First-principles data

| Compound | Symmetry | System | Method | Remark | Result |
|---|---|---|---|---|---|
| URuGa5 | P4/mmm | Au substituting for Ru, 25% Au | GGA-PBEsol | not the ground state; doubtful | c lattice constant 6.677 Å; relative change in volume per atom 0.527 % |
| Cd2HgSe2Te | Cm | (010) surface, 6.6 Å film | SG4 | doubtful: it includes the strain energy of another functional's geometry | surface energy 0.24 J/m² |
| YPd$_3$Au$_4$ | Immm, #71 | - | PET-OMAD-S (machine-learned potential) | - | atomic volume 16.8 A^3/atom |
| K$_2$TiF$_5$ | Immm, #71 | (100) face, 9.9 Å thick | HSE | - | surface energy 0.45 J/m² |
| Ca$_2$Bi$_2$O$_7$ | Imma, #74 | Ge at the Bi position (site 2 of 2), 1/8 substitution | r2SCAN+rVV10 | - | theoretical largest E$_g$ near the Fermi energy 0.828 eV; theoretical occupied-unoccupied gap 0.139 eV |
| LaPdHg | P-62m | (10-10) surface, 6.7 Å film | r²SCAN | - | average nearest-neighbor distance 2.885 Å; slab thickness between the outermost nuclei 4.971 Å; minimum atomic pair distance r$_{min}$ 2.810 Å |
| Ru$_5$Co | R32, #155 | (10$\bar{1}$0) face, 6.6 Å thick | GGA-PBEsol | doubtful | magnetization M 0.05 μB/atom |
| Zr$_3$CrSe$_6$ | R$\bar{3}$, #148 | Hf at the Zr position (site 2 of 2), 1/9 substitution | r2SCAN+rVV10 | - | average DOS within approximately ±0.4 eV of the Fermi level 0.430 states/eV per atom; near-E$_F$ spin polarization 7.37 %; net spin magnetisation per cell 12.61 μ_B; largest atomic spin magnetic moment 3.758 μ_B |
| Co$_4$PtNi$_4$ | I4/mmm, #139 | (110) face, 10.6 Å thick | EAM (force field) | - | surface energy 2.05 J/m² |
| CrIr$_2$Zn | P4/mmm, #123 | neutral antisite Zn on the Cr sublattice, periodic cell with 32 atoms | r²SCAN | - | average outward breathing displacement of the defect's nearest neighbours 0.035 Å; largest host-atom relaxation distance 0.075 Å |
| ordered Mg$_{1.5}$Zn$_{4.5}$Al | Immm, #71 | - | MACE-MPA-0 (machine-learned potential) | - | K$_0$ 57 GPa |
| NbIrZn | P$\bar{6}$2m, #189 | Mg at the Zn position, 1/9 substitution | r²SCAN | - | a-axis length 7.425 Å; c lattice constant 2.892 Å; average distance from the dopant site to its 12 nearest neighbors 2.843 Å; relative change in volume per atom 0.749 % |
| Y$_5$Zn | P4/mmm, #123 | (110) face, 10.0 Å thick | GGA-PBEsol | - | average DOS within approximately ±0.2 eV of the Fermi level 1.673 states/eV per atom |
| Zr$_2$Co$_2$Sn | P4/mbm, #127 | (101) face, 11.9 Å thick | r²SCAN | - | average nearest-neighbor distance 2.558 Å; slab thickness between the outermost nuclei 11.01 Å; minimum atomic pair distance r$_{min}$ 2.368 Å |
| Mg$_3$Rh$_2$NiIn$_3$ | P$\bar{6}$2m, #189 | (10$\bar{1}$0) face, 19.6 Å thick | GGA-PBEsol | - | workfunction 4.16 eV |
| GaAl3PAs3 | P3m1 | neutral Cu interstitial, 32-atom cell, from the pure elements | GGA-PBEsol | - | ΔE$_f$ 1.61 eV |